Computed values

Task: estimate the rSCAN result for MgRbAs (P4/nmm).
Answer: mean electron effective mass 0.16 electron masses

Q: What does hybrid DFT (HSE06) give for Ta2Zr4SiC4 (C2/m) (pressurized to 8 GPa)?
A: The theoretical band gap is 0.00 eV.

Q: What does DFT (r2SCAN) give for PtPdSi2 (P4mm) (uniaxial strain ∥ [100]: +0.5%)?
A: The lattice constant c is 4.946 Å, the density is 10.32 g/cm³, the mean distance to the nearest neighbour is 2.431 Å, the shortest distance from Si to its first shell of neighbours is 2.426 Å, the longest distance from Si to its first shell of neighbours is 2.548 Å and the mean transverse strain is -0.178 %.

Q: What does PET-OMat-S (machine-learned potential) give for FeRh3Ni3 (I4mm)?
A: The formation energy is 0.03 eV per atom.

Q: What does PET-OMAD-S+D3(BJ) (machine-learned potential) give for ZnHgMgS3 (P3m1)?
A: The elastic constant C44 is 16.55 GPa, the Poisson's ratio (Hill average) is 0.369, the longitudinal speed of sound in a polycrystal is 4.313 km/s, the transverse speed of sound in a polycrystal is 1.965 km/s and the elastic Debye temperature is 236.8 K.

Q: What does DFT (r2SCAN) give for BaSiF (R-3m) (remark: doubtful: the gap is so narrow that the bands may be crossed or inverted)?
A: The theoretical smallest direct gap is 0.243 eV.

Q: What does DFT-PBEsol give for Ag2ZnSnSTe3 (Cm) (+2% biaxial strain in the (001) plane, other dimensions held)?
A: The reflectance at 589 nm is 28.60 %, the refractive index at 589 nm is 3.092, the extinction coefficient at 589 nm is 0.759, the refractive index at 193 nm is 1.446 and the extinction coefficient at 193 nm is 2.054.

Task: estimate the PET-MAD-S 1.6 (machine-learned potential) result for MoPt4 (I4/mmm) (remark: without LO-TO splitting).
Answer: highest zone-center phonon frequency 242 cm⁻¹